{"compound": "CuGa2(SeO3)4", "space_group": "No. 14", "method": "r2SCAN+U+rVV10", "enthalpy of formation [eV/atom]": -1.2}
{"compound": "ThSnI6", "space_group": "No. 163", "method": "r2SCAN+rVV10", "enthalpy of formation [eV/atom]": -1.0}